DFT results

Q: What does r²SCAN+rVV10 give for BL NaTi2O4(OH) (remark: this method failed a lab check: normal stiffness)?
A: The normal stiffness is 104.0 GPa/nm.

Task: estimate the DFT (r2SCAN) result for AuZr2N (space group Cmcm, #63).
Answer: zz component of the Au electric-field-gradient tensor in its principal axis system 26.5 ×10²¹ V/m², EFG asymmetry parameter η at the Au site 0.03, magnitude of the Au quadrupole coupling constant 351 MHz and highest-frequency Au NQR line 176 MHz

Q: What does DFT (r2SCAN) give for In5Se (space group C2/m)?
A: The distance to the convex hull is 74 meV per atom.

Task: estimate the DFT (r2SCAN) result for SmTl (space group P4/mmm).
Answer: ΔEf -0.50 eV per atom

Task: estimate the DFT (r2SCAN) result for K2IrCl5·H2O (space group Pnma).
Answer: zz component of the Ir electric-field-gradient tensor in its principal axis system -2.84 ×10²¹ V/m² and EFG asymmetry parameter η at the Ir site 0.94

Task: estimate the r²SCAN + spin-orbit coupling result for Fe6NbGe6 (space group P6/mmm, #191).
Answer: MCA constant -0.61 MJ/m³ and magnetic anisotropy energy (MAE) -0.11 meV per magnetic atom

Task: estimate the DFT (r2SCAN) result for zincblende MgS.
Answer: largest linear electro-optic coefficient 0.30 pm/V, largest EO figure of merit n³r 2.20 pm/V and maximum electro-optic figure of merit n³r/ε (ε along the field) 0.35 pm/V

Task: estimate the DFT (r2SCAN) result for FeHoC2 (space group Amm2, #38) (remark: With all its spins parallel, the crystal lies 12 meV per spin above this order in r2SCAN, which is far less than in the model. So its spins don't follow the model, and none of these values can be relied on).
Answer: Curie–Weiss temperature excluding 4f moments 54 K

Task: estimate the DFT (r2SCAN) result for the 193Ir Mössbauer spectrum of CaIr2Ga2 (space group I4/mmm).
Answer: electric quadrupole splitting at the iridium nucleus 0.30 mm/s, zz component of the Ir electric-field-gradient tensor in its principal axis system 1.94 ×10²¹ V/m² and EFG asymmetry parameter η at the Ir site 0.00

Q: What does r²SCAN + spin-orbit coupling give for ZrFe2Ba3O8 (space group P-3m1, #164)?
A: The orbital moment of Fe for c-axis magnetisation is 0.013 Bohr magnetons and the orbital magnetic moment of iron with spins along the a axis is 0.015 Bohr magnetons.

Q: What does DFT (r2SCAN) give for Ga4Au2Ba3 (space group C2/m, #12)?
A: The zz component of the Au electric-field-gradient tensor in its principal axis system is 33.7 ×10²¹ V/m², the EFG asymmetry parameter η at the Au site is 0.36, the magnitude of the Au quadrupole coupling constant is 446 MHz and the highest-frequency Au NQR line is 228 MHz.

Q: What does r²SCAN+rVV10 shifted to the HSE06 gap give for C3H2KN5O5 (space group P2_1/c, #14)?
A: The photon energy at which the direct absorption coefficient reaches 10 μm⁻¹ is 3.94 eV.

Q: What does r²SCAN with HSE06 band edges give for Ti-site Nb (NbTi) in Ti2Sr5N6 (space group C2/c, #15) (remark: further charges may be stable)?
A: The ε(+1/0) − Ev is 1.95 eV and the donor ionization energy (+1/0) is 0.64 eV.

Q: What does DFT (r2SCAN) give for LiBaIrF6 (space group P312)?
A: The zz component of the Ir electric-field-gradient tensor in its principal axis system is -0.32 ×10²¹ V/m², the EFG asymmetry parameter η at the Ir site is 0.00, the magnitude of the Ir quadrupole coupling constant is 6.29 MHz and the highest-frequency Ir NQR line is 3.15 MHz.

Q: What does DFT (r2SCAN) give for the 193Ir Mössbauer spectrum of V2IrGa (space group Immm)?
A: The electric quadrupole splitting at the iridium nucleus is 5.08 mm/s, the zz component of the Ir electric-field-gradient tensor in its principal axis system is 32.1 ×10²¹ V/m² and the EFG asymmetry parameter η at the Ir site is 0.39.

Task: estimate the r²SCAN+rVV10 result for a Pb3O4(110)/Si(111) stack.
Answer: work per unit area to separate the interface into two free surfaces 1.61 J/m2 and interface dipole -0.60 eV